formula & space group & system & functional & highest long-lived on-site d-electron moment in the paramagnetic (PM) phase [μ_B] & largest instantaneous d-shell moment m$_{inst}$ [μ_B] \\
\hline
RbV2S2O & P4/mmm & on the lattice of CsV2S2O & PBEsol+DMFT & 2.156 & 2.503 \\